When a Si dangling bond (backed by three Si, a centre of the Pb family) near the interface of SiO2 on Si(001), model 2 (1.2 Å into the Si from interface 2, total charge 0, reaction: Si-H + NH3 → Si-NH2 + H2) is calculated with HSE06 + transition-state theory with a kT/h prefactor (remark: one path at one site in one model; the bonds that change differ from those named; the products have a lower arrangement; not checked against measurements), the log10 of the backward rate constant in s⁻¹, including ZPE correction, at 125 °C is 5.7 and the log10 of the backward rate constant in s⁻¹, including ZPE correction, at 400 °C is 8.8.